Computed values

According to r2SCAN, a (001)-oriented film of BiSn (~10 Å thick, outermost Sn replaced by Ga) has an electronic DOS in a window of about ±0.2 eV centered on the Fermi energy of 0.446 states/eV per atom.
According to PBEsol, a BTi(001) slab (Pnma) (9.1 Å thick film) has an electronic DOS in a window of about ±0.2 eV centered on the Fermi energy of 0.726 states/eV per atom.
At the PBE level, a half-Heusler CuMgSn(110) slab (6.6 Å thick film) (remark: doubtful) shows an electronic DOS in a window of about ±0.2 eV centered on the Fermi energy of 0.414 states/eV per atom.
At the PBEsol level, an Au2Ti(001) slab (I4/mmm) (8.5 Å thick film) shows an electronic DOS in a window of about ±0.2 eV centered on the Fermi energy of 1.123 states/eV per atom, a spin polarization near the Fermi level of 11.63 % and a maximum site-projected spin moment of 0.117 μ_B.
According to r2SCAN, a Heusler FeRu2Sn(110) slab (4.3 Å thick film) has an electronic DOS in a window of about ±0.2 eV centered on the Fermi energy of 1.037 states/eV per atom, a spin polarization near the Fermi level of 5.78 % and a maximum site-projected spin moment of 3.075 μ_B.
According to PBEsol, an α-W(111) slab (4.6 Å thick film) (remark: doubtful) has an electronic DOS in a window of about ±0.2 eV centered on the Fermi energy of 0.584 states/eV per atom.
According to LDA, a PbSe2Ta(11-20) slab (P-6m2) (8.5 Å thick film) (remark: doubtful) has an electronic DOS in a window of about ±0.2 eV centered on the Fermi energy of 0.333 states/eV per atom.
According to SCAN, SnGe (Pmm2) has an electronic DOS in a window of about ±0.2 eV centered on the Fermi energy of 0.089 states/eV per atom.
At the PBEsol level, a Mo2W(001) slab (Fmmm) (6.7 Å thick film) shows an electronic DOS in a window of about ±0.2 eV centered on the Fermi energy of 0.956 states/eV per atom.
According to LDA, the (010) surface of FeNiSi2 (Pmn21) (10.6 Å film) (remark: doubtful) has an electronic DOS in a window of about ±0.2 eV centered on the Fermi energy of 0.858 states/eV per atom.
According to PBE, a L12 Au3Pt(111) slab (9.3 Å thick film) (remark: doubtful) has an electronic DOS in a window of about ±0.2 eV centered on the Fermi energy of 0.440 states/eV per atom.
According to LDA, SeTi (Pnma) has an electronic DOS in a window of about ±0.2 eV centered on the Fermi energy of 0.572 states/eV per atom.
At the PBE level, a Mo3NbTaTi(010) slab (Cmm2) (6.8 Å thick film) shows an electronic DOS in a window of about ±0.2 eV centered on the Fermi energy of 1.174 states/eV per atom.
According to LDA, a 2D sheet of Mo2ReS5Se (Cm) (thickness 1 layer) has an electronic DOS in a window of about ±0.2 eV centered on the Fermi energy of 0.622 states/eV per atom.
According to PBEsol, SiTi (Cmmm) has an electronic DOS in a window of about ±0.2 eV centered on the Fermi energy of 0.570 states/eV per atom and a mean magnitude of the group velocity on the Fermi surface of 4.438 10⁵ m/s.
At the LDA level, an Au3Cr(111) slab (Pm-3m) (9.3 Å thick film) (remark: doubtful) shows an electronic DOS in a window of about ±0.2 eV centered on the Fermi energy of 0.707 states/eV per atom.